Simulation summary

HSE06 predicts that the W–Mg complex (WIn–MgZn) in monoclinic InGaZnO4 (P2/m) (Ga and Zn ordered in rows, charge +1, spin 1, on the In site with 6 O at a mean 2.19 Å, about C1 symmetry, nucleus: W with 6 O at 2.02 to 2.12 Å, part of the defect and with the most spin) (remark: transition-metal guests' couplings missed their lab check; sensitive to the k-mesh; rough, as it's sensitive to the k-mesh; the orbital term is left out, and may be large; the isotropic part lacks core polarization; in a test radical the isotropic part was over 25% off the all-electron value) has an anisotropic ¹⁸³W hyperfine coupling constant b (A∥ = a + 2b) of 16.7 MHz.

PBEsol on HSE06 geometries gives C on O's site next to W on Hf's site in HfZrO4 (Pc) (polar orthorhombic phase, Hf and Zr in alternate (001) planes, charge +1, spin 1/2, on the O site with 2 Hf and 1 Zr at a mean 2.11 Å, about C1 symmetry, nucleus: W with 1 C at 1.85 Å and 6 O at 1.99 to 2.28 Å, part of the defect, 1.85 Å from the atom with the most spin) (remark: transition-metal guests' couplings missed their lab check; this charge is never the stable one; the orbital term is left out, and may be large; the isotropic part lacks core polarization) an anisotropic ¹⁸³W hyperfine coupling constant b (A∥ = a + 2b) of -8.98 MHz.

PBEsol on HSE06 geometries gives Al on Hf's site next to W on Hf's site in monoclinic HfO2 (P21/c) (charge -2, spin 3/2, about C1 symmetry, nucleus: W with 6 O at 2.02 to 2.23 Å, part of the defect and with the most spin) (remark: transition-metal guests' couplings missed their lab check; the orbital term is left out, and may be large; the isotropic part lacks core polarization) an anisotropic ¹⁸³W hyperfine coupling constant b (A∥ = a + 2b) of 2.04 MHz.